Compound, Space group, System, Theory, Remark, Static permittivity
tetragonal ordered CdSn0.5Si0.5P2, "I-4, no. 82", under biaxial strain of +2.4% in the (110) plane, r2SCAN, doubtful, 13.5